We ran PW91 on rhombohedral VCr3Si4 (vanadium chromium silicide) (R3) (+0.8% biaxial strain in the (0001) plane) and found that its cell volume per atom is 13 Å3/atom.